Computed values

When the reaction Mo(CH2CHCH2)* + O* → Mo* + CH2CH(CH2)O* on Mo(321) is calculated with harmonic transition-state theory on rev-vdW-DF2 (remark: this method missed its lab check on barriers; the saddle is only one stage's, and another may be higher; DFT didn't follow the whole path), the log10(kf/s⁻¹) at 200 °C, per site at unit coverages is -15.0, the log10(kf/s⁻¹) at 300 °C, per site at unit coverages is -10.0, the log10(kf/s⁻¹) at 400 °C, per site at unit coverages is -6.5 and the log10 of the reverse rate coefficient in s⁻¹ per surface site at 300 °C, for unit coverages of the reacting species is 4.7.

We ran harmonic transition-state theory on optB88-vdW//rev-vdW-DF2 on hydrogen transfer from adsorbed SiH2N(C(CH3)(NCH3))(CH3) to the Ru/Si-terminated CsCl-type RuSi(110) surface leaving adsorbed SiHN(C(CH3)(NCH3))(CH3) (remark: the same calculation in rev-vdW-DF2 missed its lab check on barriers) and found that its base-10 logarithm of the forward reaction rate constant in s⁻¹ at 200 °C is 9.1, its base-10 logarithm of the forward reaction rate constant in s⁻¹ at 300 °C is 9.9, its base-10 logarithm of the forward reaction rate constant in s⁻¹ at 400 °C is 10.5 and its log10 of the reverse rate coefficient in s⁻¹ per surface site at 300 °C, for unit coverages of the reacting species is 10.8.

We ran harmonic transition-state theory on r²SCAN+rVV10//rev-vdW-DF2 on the reaction RhO(Cp)* → RhO* + (Cp)* on Rh(111) (remark: the same calculation in rev-vdW-DF2 missed its lab check on barriers; DFT didn't follow the whole path; the slab's lower magnetic state isn't used) and found that its base-10 logarithm of the forward reaction rate constant in s⁻¹ at 200 °C is 3.4, its base-10 logarithm of the forward reaction rate constant in s⁻¹ at 300 °C is 5.0, its base-10 logarithm of the forward reaction rate constant in s⁻¹ at 400 °C is 6.1 and its log10 of the reverse rate coefficient in s⁻¹ per surface site at 300 °C, for unit coverages of the reacting species is 5.5.

We ran harmonic transition-state theory on optB88-vdW//rev-vdW-DF2 on the RuO(OH)* + H* → RuO* + H2O* step on the (10-11) surface of Ru (remark: the same calculation in rev-vdW-DF2 missed its lab check on barriers; the saddle is only one stage's, and another may be higher; DFT didn't follow the whole path) and found that its log10(kf/s⁻¹) at 200 °C, per site at unit coverages is 1.3, its log10(kf/s⁻¹) at 300 °C, per site at unit coverages is 3.5, its log10(kf/s⁻¹) at 400 °C, per site at unit coverages is 5.1 and its log10 of the reverse rate coefficient in s⁻¹ per surface site at 300 °C, for unit coverages of the reacting species is 11.2.

When CH2C* → CH2* + C* on Ir(111) is calculated with harmonic transition-state theory on optB88-vdW//rev-vdW-DF2 (remark: the same calculation in rev-vdW-DF2 missed its lab check on barriers; further bonds break past the saddle), the base-10 logarithm of the forward reaction rate constant in s⁻¹ at 200 °C is -6.5, the base-10 logarithm of the forward reaction rate constant in s⁻¹ at 300 °C is -3.0, the base-10 logarithm of the forward reaction rate constant in s⁻¹ at 400 °C is -0.6 and the log10 of the reverse rate coefficient in s⁻¹ per surface site at 300 °C, for unit coverages of the reacting species is 2.4.

We ran harmonic transition-state theory on optB88-vdW//rev-vdW-DF2 on the reaction CNH2* → NH2* + C* on Si-terminated hexagonal MoSi2(10-11) (remark: the same calculation in rev-vdW-DF2 missed its lab check on barriers) and found that its base-10 logarithm of the forward reaction rate constant in s⁻¹ at 200 °C is -0.7, its base-10 logarithm of the forward reaction rate constant in s⁻¹ at 300 °C is 1.6, its base-10 logarithm of the forward reaction rate constant in s⁻¹ at 400 °C is 3.2 and its log10 of the reverse rate coefficient in s⁻¹ per surface site at 300 °C, for unit coverages of the reacting species is -6.8.

When H atom transfer from adsorbed CH3CH(CH2)NC(CH3)NCH(CH3)CH3 to the Al-terminated θ-CuAl2(001) surface, leaving CH3CH(CH3)NC(CH3)NC(CH2)CH3* is calculated with harmonic transition-state theory on rev-vdW-DF2 (remark: this method missed its lab check on barriers), the base-10 logarithm of the forward reaction rate constant in s⁻¹ at 200 °C is 4.2, the base-10 logarithm of the forward reaction rate constant in s⁻¹ at 300 °C is 5.7, the base-10 logarithm of the forward reaction rate constant in s⁻¹ at 400 °C is 6.9 and the log10 of the reverse rate coefficient in s⁻¹ per surface site at 300 °C, for unit coverages of the reacting species is 7.5.

We ran harmonic transition-state theory on r²SCAN+rVV10//rev-vdW-DF2 on the reaction C6H6* → cyclo[CCHCHCHCHCH]* + H* on Si-terminated Mo3Si(110) (remark: the same calculation in rev-vdW-DF2 missed its lab check on barriers) and found that its base-10 logarithm of the forward reaction rate constant in s⁻¹ at 200 °C is 1.9, its base-10 logarithm of the forward reaction rate constant in s⁻¹ at 300 °C is 3.7, its base-10 logarithm of the forward reaction rate constant in s⁻¹ at 400 °C is 5.0, its log10 of the reverse rate coefficient in s⁻¹ per surface site at 300 °C, for unit coverages of the reacting species is 5.9 and its common logarithm of the reaction probability per molecule striking the surface from the gas at 300 °C is -6.8.

We ran harmonic transition-state theory on rev-vdW-DF2 on AlH2F_ads → AlHF_ads + H_ads on aluminum-terminated Al3Ti(110) (remark: this method missed its lab check on barriers) and found that its base-10 logarithm of the forward reaction rate constant in s⁻¹ at 200 °C is 9.7, its base-10 logarithm of the forward reaction rate constant in s⁻¹ at 300 °C is 10.4, its base-10 logarithm of the forward reaction rate constant in s⁻¹ at 400 °C is 10.9, its log10 of the reverse rate coefficient in s⁻¹ per surface site at 300 °C, for unit coverages of the reacting species is 10.3 and its common logarithm of the reaction probability per molecule striking the surface from the gas at 300 °C is 0.0.

When the dissociation of adsorbed C2H4 into adsorbed CH2CH and H on the Al/Co-terminated CoAl(110) surface is calculated with harmonic transition-state theory on optB88-vdW//rev-vdW-DF2 (remark: the same calculation in rev-vdW-DF2 missed its lab check on barriers), the base-10 logarithm of the forward reaction rate constant in s⁻¹ at 200 °C is 10.7, the base-10 logarithm of the forward reaction rate constant in s⁻¹ at 300 °C is 11.1, the base-10 logarithm of the forward reaction rate constant in s⁻¹ at 400 °C is 11.5, the log10 of the reverse rate coefficient in s⁻¹ per surface site at 300 °C, for unit coverages of the reacting species is 8.3 and the common logarithm of the reaction probability per molecule striking the surface from the gas at 300 °C is 0.0.

We ran harmonic transition-state theory on rev-vdW-DF2 on the reaction Al(C2H5)2(Cp)* → Al(C2H5)2* + (Cp)* on Al-terminated γ-TiAl(110) (remark: this method missed its lab check on barriers; no saddle was found on the path; a reactant or product has no intact minimum; further bonds break past the saddle) and found that its base-10 logarithm of the forward reaction rate constant in s⁻¹ at 200 °C is 10.8, its base-10 logarithm of the forward reaction rate constant in s⁻¹ at 300 °C is 11.3, its base-10 logarithm of the forward reaction rate constant in s⁻¹ at 400 °C is 11.7 and its common logarithm of the reaction probability per molecule striking the surface from the gas at 300 °C is 0.0.

We ran harmonic transition-state theory on r²SCAN+rVV10//rev-vdW-DF2 on MoNF3_ads + H_ads → MoNF2_ads + HF_ads on Mo2N(001) (β phase, Mo/N-terminated) (remark: the same calculation in rev-vdW-DF2 missed its lab check on barriers) and found that its log10(kf/s⁻¹) at 200 °C, per site at unit coverages is -12.7, its log10(kf/s⁻¹) at 300 °C, per site at unit coverages is -8.0, its log10(kf/s⁻¹) at 400 °C, per site at unit coverages is -4.7 and its log10 of the reverse rate coefficient in s⁻¹ per surface site at 300 °C, for unit coverages of the reacting species is 10.1.

When CH3CH2CH2CH* → CH3CH2CH2C* + H* on C49 TiSi2(021) (Si-terminated, a < c < b setting) is calculated with harmonic transition-state theory on RPBE//rev-vdW-DF2, the base-10 logarithm of the forward reaction rate constant in s⁻¹ at 200 °C is 5.5, the base-10 logarithm of the forward reaction rate constant in s⁻¹ at 300 °C is 6.8, the base-10 logarithm of the forward reaction rate constant in s⁻¹ at 400 °C is 7.8 and the log10 of the reverse rate coefficient in s⁻¹ per surface site at 300 °C, for unit coverages of the reacting species is 3.6.

When the dissociation of adsorbed CH3CH2CH2 into adsorbed CH3CH2CH and H on the Ni/Si-terminated NiSi(111) surface is calculated with harmonic transition-state theory on optB88-vdW//rev-vdW-DF2 (remark: the same calculation in rev-vdW-DF2 missed its lab check on barriers; the barrier may be too low, as DFT didn't follow the whole path), the base-10 logarithm of the forward reaction rate constant in s⁻¹ at 200 °C is -1.1, the base-10 logarithm of the forward reaction rate constant in s⁻¹ at 300 °C is 1.3, the base-10 logarithm of the forward reaction rate constant in s⁻¹ at 400 °C is 3.0 and the log10 of the reverse rate coefficient in s⁻¹ per surface site at 300 °C, for unit coverages of the reacting species is 2.1.